First-principles data

| compound | space group | system | theory | remark | largest local magnetic moment (spin contribution) [μB] |
|---|---|---|---|---|---|
| Mg4VO5 | I4/m, No. 87 | ferromagnetic alignment | r2SCAN-L | - | 2.585 |
| VPtS4 | Cm, No. 8 | spiral magnetic structure, 120° turn angle | HSE06+D3(BJ) | - | 1.104 |
| CdCoSe2 | P-4m2, No. 115 | - | optB88-vdW | not the ground state | 2.324 |
| K2BaMnV2O8 | P-3m1, No. 164 | - | r2SCAN | - | 4.455 |
| KOsOCl4 | C2/m | +1.6% uniaxial strain along [010] | MVS | doubtful: the k-mesh, or the interpolation on it, may be too coarse | 0.682 |
| Sr8RuIrO12 | R-3, No. 148 | - | PBEsol | - | 1.572 |
| CuSiO3 | Pmma | -2.4% biaxial strain in the (001) plane, other dimensions held | LDA | not the ground state | 0.636 |
| Mn2CoInN | P4/mmm, No. 123 | +1% biaxial strain parallel to (001) | HSE06 | - | 3.416 |